Calculated properties

With r²SCAN shifted to the HSE06 gap, we obtain for PuPaCd2O8 (Cmmm) a calculated absorption onset relative to the band gap of 0.22 eV, a direct absorption onset at α = 10 μm⁻¹ of 3.19 eV, a direct absorption coefficient at 589 nm of 0.00 per μm and an ideal solar cell efficiency for a 0.5 μm thick absorber with direct absorption only of 7.7 %.